First-principles data

## Ti3NbSi2 in Cmmm
DFT (LDA) results
remark: doubtful: it includes the strain energy of another functional's geometry
formation energy: -0.7 eV per atom

## Pb₃Si₃N₈ in P-6, #174
PET-OMAD-S (machine-learned potential) results
formation energy: 0.0 eV per atom